crystal; symmetry; case; theory; remark; highest Γ-point phonon frequency [cm^-1]
monoclinic SnPbSSe; P2/m; -0.5% uniaxial strain along [100]; DFT (r2SCAN); without LO-TO splitting; 204
rhombohedral EuOH; R-3m; -3% biaxial strain in the (0001) plane; DFT (r2SCAN); without LO-TO splitting; 967